[r²SCAN] trigonal Zn₃NiTi₂O₉ in No. 158: ε(0) = 43.5
[r²SCAN] MnSiN2 in Pna21: lowest optical phonon frequency ω_opt(Γ) = 141 cm-1